First-principles data

huntite-type TmAl₃B₄O₁₂, neutral boron vacancy (site 1 of 2), 40-atom supercell
functional: PBEsol+SOC
remark: doubtful
cell spin magnetic moment: 6.585 μ_B
largest on-site spin moment: 1.626 μ_B
magnitude of the largest atomic orbital magnetic moment: 2.676 μ_B

rhombohedral intermetallic LaY₂Fe₉ [R3̄m, #166], neutral antisite iron on the yttrium sublattice, pure-element reservoirs, 36-atom supercell
functional: DFT (PBEsol)
energy of formation: 1.17 eV

hexagonal ZrNiGe (zirconium nickel germanide) [P6₃mc, #186], (101̄0) surface, 10.6 Å thick film
functional: PET-OMat-S (machine-learned potential)
specific surface energy: 2.04 J/m²

Y2RuFe3 [P63/mmc], Zr substituting for Y, 25% Zr
functional: DFT (r2SCAN)
electronic DOS in a window of about ±0.4 eV centered on the Fermi energy: 0.646 states/eV per atom
spin polarisation near the Fermi level: -35.81 %
cell spin magnetic moment: 13.11 μ_B
largest on-site spin moment: 2.772 μ_B

tetragonal SrCuF₄ (strontium copper fluoride) [I4/mcm, #140], neutral strontium vacancy, pure-element reservoirs, 24-atom supercell
functional: DFT (PBEsol)
energy of formation: 10.48 eV

hexagonal intermetallic NbCo [P6₃/mmc, #194], neutral niobium vacancy (6-fold site), 36-atom supercell
functional: r2SCAN+SOC
electronic DOS in a window of about ±0.4 eV centered on the Fermi energy: 1.105 states/eV per atom

hexagonal Mn₂IrN (manganese iridium nitride) [P6̄m2, #187], (112̄0) surface, 11.9 Å thick film
functional: hybrid DFT (HSE06)
magnetization M: 1.99 Bohr magnetons per atom

SrCaPt2Al6 [Amm2]
functional: hybrid DFT (HSE06)
longitudinal sound velocity vl (polycrystalline): 4.836 km/s
isotropic aggregate VS: 2.565 km/s
Debye temperature ΘD from the average sound velocity: 313.1 K